Calculated properties

Within PET-OMAD-S (machine-learned potential), trigonal Ta2CaO6 in P-31m, #162 is found to have a G_Hill of 51.88 GPa, an E_Hill of 134.3 GPa, an elastic constant C11 of 261.1 GPa, an elastic constant C12 of 133.9 GPa, an elastic constant C13 of 57.86 GPa and an elastic constant C33 of 105.1 GPa.

Within PBEsol, cubic V3P in Pm-3n, #223 is found to have a G_Hill of 136.7 GPa, an E_Hill of 342.5 GPa, an elastic constant C11 of 422.6 GPa, an elastic constant C12 of 135.1 GPa, an elastic constant C44 of 132.2 GPa and a Poisson's ratio (Hill) of 0.253.

HfMoSn in I4mm was studied in PBEsol, where its G_Hill equals 84.21 GPa, its E_Hill equals 214.7 GPa, its elastic constant C11 equals 248.3 GPa, its elastic constant C12 equals 113.0 GPa, its elastic constant C13 equals 110.5 GPa and its elastic constant C33 equals 264.2 GPa.

Within SevenNet-l3i5 (machine-learned potential), rhombohedral Cu3Sr2Ge in R-3m, #166 is found to have a G_Hill of 19.63 GPa, an E_Hill of 52.00 GPa, an elastic constant C11 of 86.22 GPa, an elastic constant C12 of 36.40 GPa, an elastic constant C13 of 35.16 GPa and an elastic constant C33 of 64.16 GPa.

Within PET-OMat-S (machine-learned potential), ReFeCo in P3m1 is found to have a G_Hill of 66.21 GPa, an E_Hill of 176.9 GPa, an elastic constant C11 of 309.4 GPa, an elastic constant C12 of 166.9 GPa, an elastic constant C13 of 96.38 GPa and an elastic constant C33 of 293.5 GPa.

Within MACE-MPA-0 (machine-learned potential), hexagonal Al3ZnSr3Si2 in P-62m, #189 is found to have a G_Hill of 27.69 GPa, an E_Hill of 69.97 GPa, an elastic constant C11 of 76.11 GPa, an elastic constant C12 of 36.08 GPa, an elastic constant C13 of 30.42 GPa and an elastic constant C33 of 99.53 GPa.

Within SevenNet-0 (machine-learned potential), Ag2PbSnS2Se2 in C2 is found to have a G_Hill of 8.19 GPa, an E_Hill of 21.60 GPa, a maximum phonon frequency at Γ (simulation cell) of 281.6 cm^-1, a Poisson's ratio (Hill) of 0.319, a v_L (polycrystal) of 2.292 km/s and a transverse wave speed c_T in a polycrystalline solid of 1.182 km/s.

trigonal SnSrTeO6 in P312, #149 was studied in PET-OMAD-S (machine-learned potential), where its G_Hill equals 43.25 GPa, its E_Hill equals 111.8 GPa, its elastic constant C11 equals 203.7 GPa, its elastic constant C12 equals 98.91 GPa, its elastic constant C13 equals 49.92 GPa and its elastic constant C33 equals 91.48 GPa.

hexagonal In3Au3Pd2 in P-62m, #189 was studied in PET-OMat-S (machine-learned potential), where its G_Hill equals 32.53 GPa, its E_Hill equals 88.28 GPa, its elastic constant C11 equals 166.7 GPa, its elastic constant C12 equals 94.37 GPa, its elastic constant C13 equals 82.98 GPa and its elastic constant C33 equals 107.2 GPa.

Within MACE-MPA-0 (machine-learned potential), orthorhombic Ag2RbKO4 in Amm2, #38 is found to have a G_Hill of 14.33 GPa, an E_Hill of 37.29 GPa, a maximum phonon frequency at Γ (simulation cell) of 528.0 cm^-1, a mixing enthalpy with respect to Cmcm RbAgO2 and Cmcm KAgO2 of 1.938 meV per atom, a Poisson's ratio (Hill) of 0.301 and a v_L (polycrystal) of 3.566 km/s.

Y2Co3RuP4 in C222 was studied in PET-OMat-S (machine-learned potential), where its G_Hill equals 92.44 GPa, its E_Hill equals 230.6 GPa, its maximum phonon frequency at Γ (simulation cell) equals 424.1 cm^-1, its mixing enthalpy with respect to I4/mmm YCo2P2 and I4/mmm YRu2P2 equals 20.34 meV per atom, its Poisson's ratio (Hill) equals 0.247 and its v_L (polycrystal) equals 6.389 km/s.

LaY3Rh4 in Cm was studied in MACE-MPA-0 (machine-learned potential), where its G_Hill equals 26.32 GPa, its E_Hill equals 71.80 GPa, its maximum phonon frequency at Γ (simulation cell) equals 157.8 cm^-1, its mixing enthalpy with respect to Cmcm LaRh and Cmcm YRh equals 5.411 meV per atom, its Poisson's ratio (Hill) equals 0.364 and its v_L (polycrystal) equals 4.018 km/s.